Simulation summary

When cubic CN3V4 (No. 221) (under uniaxial strain of -3.6% in the [001] direction, other dimensions fixed) is calculated with r2SCAN (remark: doubtful), the ΔE vs. the undeformed cell is 29.36 meV atom⁻¹.

When orthorhombic Co2Hf3Si3 (No. 63) (+1% biaxial strain parallel to (001)) is calculated with PET-MAD-S 1.6 (machine-learned potential), the ΔE vs. the undeformed cell is 2.961 meV atom⁻¹ and the mean in-plane stress (negative in compression) is 3.153 GPa.

We ran r2SCAN on zinc-blende InSb (F-43m) (+2.4% uniaxial strain along [111], other dimensions held) and found that its ΔE vs. the undeformed cell is 4.808 meV atom⁻¹ and its uniaxial stress (+ tensile, − compressive) is 1.841 GPa.

We ran LDA on rhombohedral Al2AsSb (No. 160) (strained +3% in shear between [1-100] and [0001]) and found that its ΔE vs. the undeformed cell is 2.102 meV atom⁻¹ and its stress in shear is 0.870 GPa.

We ran MACE-MPA-0 (machine-learned potential) on CaPdF6 (R-3) (-3% biaxial strain in the (0001) plane, other dimensions held) and found that its ΔE vs. the undeformed cell is 3.771 meV atom⁻¹ and its mean in-plane stress (negative in compression) is -1.133 GPa.

We ran PET-OMAD-S (machine-learned potential) on Cu7In3 (C2) (+1% uniaxial strain along [010]) and found that its ΔE vs. the undeformed cell is 0.309 meV atom⁻¹ and its uniaxial stress (+ tensile, − compressive) is 0.749 GPa.

When orthorhombic GeO8Si3 (No. 71) (-3% strain applied along the [010] axis) is calculated with PBEsol (remark: doubtful), the ΔE vs. the undeformed cell is 13.27 meV atom⁻¹.

When orthorhombic AlGa2P3 (No. 21) (-3% biaxial strain parallel to (010)) is calculated with GFN1-xTB (tight binding), the ΔE vs. the undeformed cell is 14.08 meV atom⁻¹ and the mean in-plane stress (negative in compression) is -3.538 GPa.

When CuAu-ordered Ga2SbAs (P-4m2) (+1.12% shear strain between [110] and [001]) is calculated with PET-MAD-S 1.6 (machine-learned potential), the ΔE vs. the undeformed cell is 0.419 meV atom⁻¹ and the stress in shear is 0.486 GPa.

We ran PBEsol on monoclinic CGe2O6 (No. 5) (-1.6% biaxial strain parallel to (001)) and found that its ΔE vs. the undeformed cell is 2.212 meV atom⁻¹ and its mean in-plane stress (negative in compression) is -1.826 GPa.

We ran MACE-MPA-0 (machine-learned potential) on orthorhombic Co5Fe6Ni (No. 47) (under uniaxial strain of +1.6% in the [010] direction, other dimensions fixed) and found that its ΔE vs. the undeformed cell is 2.505 meV atom⁻¹ and its uniaxial stress (+ tensile, − compressive) is 4.243 GPa.

When beta-Ge3N4 (No. 176) (-1% biaxial strain parallel to (0001)) is calculated with PBE, the ΔE vs. the undeformed cell is 3.562 meV atom⁻¹ and the mean in-plane stress (negative in compression) is -3.994 GPa.

When orthorhombic Mo2S8WZr (No. 25) (under uniaxial strain of +2% in the [100] direction, other dimensions fixed) is calculated with optB88-vdW, the ΔE vs. the undeformed cell is 4.565 meV atom⁻¹ and the uniaxial stress (+ tensile, − compressive) is 3.576 GPa.

We ran PBE+D3(BJ) on monoclinic BiCdClO2 (No. 11) (-0.5% strain applied along the [001] axis) and found that its ΔE vs. the undeformed cell is 0.115 meV atom⁻¹ and its uniaxial stress (+ tensile, − compressive) is -0.325 GPa.

We ran PET-OMat-S (machine-learned potential) on wurtzite BP (No. 186) (-1% biaxial strain parallel to (0001)) and found that its ΔE vs. the undeformed cell is 3.263 meV atom⁻¹ and its mean in-plane stress (negative in compression) is -4.512 GPa.

When moschelite (HgI) (No. 139) (+0.75% strain applied along the [100] axis) is calculated with BLYP+D3(BJ), the ΔE vs. the undeformed cell is 0.092 meV atom⁻¹ and the uniaxial stress (+ tensile, − compressive) is 0.134 GPa.

When NdRh3C (Pm-3m) (+1.5% biaxial strain in the (001) plane, other dimensions held) is calculated with revPBE, the ΔE vs. the undeformed cell is 8.192 meV atom⁻¹ and the mean in-plane stress (negative in compression) is 5.492 GPa.

When a 2D sheet of Ge2P2Te (under an in-plane biaxial strain of -1.2%) is calculated with MACE-MPA-0 (machine-learned potential), the ΔE vs. the undeformed cell is 3.971 meV atom⁻¹ and the mean in-plane 2D stress (positive = tensile) is -2.348 N/m.

When trigonal S3SeW2 (No. 156) (+2% strain applied along the [11-20] axis) is calculated with PBE (remark: doubtful: it includes the strain energy of another functional's geometry), the ΔE vs. the undeformed cell is -0.868 meV atom⁻¹.

When In6Ga2Te3Se5 (Pm) (+1% biaxial strain in the (001) plane) is calculated with MACE-MPA-0+D3(BJ) (machine-learned potential), the ΔE vs. the undeformed cell is 1.341 meV atom⁻¹ and the mean in-plane stress (negative in compression) is 0.683 GPa.

We ran PBEsol on Sr2ZrTiO6 (Fm-3m) (+2% uniaxial strain along [111]) and found that its ΔE vs. the undeformed cell is 3.323 meV atom⁻¹ and its uniaxial stress (+ tensile, − compressive) is 4.162 GPa.

When rhombohedral AlAsInP (No. 160) (+1.6% biaxial strain parallel to (11-20)) is calculated with PET-OMat-S (machine-learned potential), the ΔE vs. the undeformed cell is 5.214 meV atom⁻¹ and the mean in-plane stress (negative in compression) is 2.040 GPa.

We ran PET-OMat-S (machine-learned potential) on tetragonal CrO6Os (No. 127) (-0.5% biaxial strain parallel to (001)) and found that its ΔE vs. the undeformed cell is 0.269 meV atom⁻¹ and its mean in-plane stress (negative in compression) is -0.663 GPa.

When trigonal CGe2Si2Sn (No. 156) (+2% biaxial strain parallel to (0001)) is calculated with PBEsol, the ΔE vs. the undeformed cell is 9.886 meV atom⁻¹ and the mean in-plane stress (negative in compression) is 3.947 GPa.

We ran PET-OMAD-S (machine-learned potential) on tetragonal Cu2GePbSe4 (No. 82) (-3% biaxial strain parallel to (001)) and found that its ΔE vs. the undeformed cell is 5.985 meV atom⁻¹ and its mean in-plane stress (negative in compression) is -1.352 GPa.

We ran PET-OMat-S (machine-learned potential) on Cs2Ge2Br3I3 (Cm) (-1.2% biaxial strain in the (001) plane) and found that its ΔE vs. the undeformed cell is 0.874 meV atom⁻¹ and its mean in-plane stress (negative in compression) is -0.270 GPa.

We ran GFN1-xTB (tight binding) on rhombohedral GeN4Si2 (No. 160) (+2.4% biaxial strain parallel to (11-20)) and found that its ΔE vs. the undeformed cell is 15.71 meV atom⁻¹ and its mean in-plane stress (negative in compression) is 10.66 GPa.

We ran SevenNet-0 (machine-learned potential) on monoclinic C2HfTa (No. 10) (under uniaxial strain of +3.6% in the [100] direction, other dimensions fixed) and found that its ΔE vs. the undeformed cell is 20.86 meV atom⁻¹ and its uniaxial stress (+ tensile, − compressive) is 15.24 GPa.

When beta-N4Si3 (No. 176) (strained +1.5% in shear between [11-20] and [1-100]) is calculated with SevenNet-0 (machine-learned potential), the ΔE vs. the undeformed cell is 0.813 meV atom⁻¹ and the stress in shear is 1.650 GPa.

When In4GaAlP6 (Cm) (-3% uniaxial strain along [100]) is calculated with PET-MAD-S 1.6 (machine-learned potential), the ΔE vs. the undeformed cell is 4.522 meV atom⁻¹ and the uniaxial stress (+ tensile, − compressive) is -1.954 GPa.

We ran SevenNet-l3i5+D3(BJ) (machine-learned potential) on monoclinic Cd3In2O8Sn (No. 8) (-0.8% biaxial strain parallel to (010)) and found that its ΔE vs. the undeformed cell is 0.800 meV atom⁻¹ and its mean in-plane stress (negative in compression) is -1.104 GPa.

When rhombohedral Mg4O7Zn3 (No. 160) (+1% biaxial strain parallel to (0001)) is calculated with PBE, the ΔE vs. the undeformed cell is 2.244 meV atom⁻¹ and the mean in-plane stress (negative in compression) is 3.439 GPa.